First-principles data

Crystal  Functional  Energy change from the start [eV]
Si: the Si(001) surface with 3 O and 2 Si added, structure 193c7c  Ours   (PBEsol)  0.30